Computed values

- interstitial H near the interface of amorphous Al2O3 on amorphous SiO2, 1.5 Å into the amorphous SiO2 from interface 2, bonded to 1 O at charge +1, bonded to 1 Al at charge -1: TASK (remark: one site in one model; a metastable level in HSE06; the same calculation in HSE06 missed its lab check) trap energy ET − EV for the +1/0 transition, with respect to the a-Al₂O₃ valence band 5.10 eV